Calculated properties

| crystal | space group | theory | minimum direct gap minus fundamental gap from HSE06 with spin-orbit coupling [eV] | decrease in the HSE06 bandgap on including SOC [eV] |
|---|---|---|---|---|
| Bi1 La1 O1 Se2 | P4/nmm, no. 129 | HSE06 with spin-orbit coupling | 0.00 | 0.59 |
| BeSiP2 | I-42d | HSE06 with spin-orbit coupling | 0.00 | 0.02 |
| lanthanum bismuth oxide (La₃BiO₃) | C2/m, no. 12 | HSE06 with spin-orbit coupling | 0.27 | 0.18 |
| chalcopyrite BeSiAs₂ | - | HSE06 with spin-orbit coupling | 0.01 | 0.10 |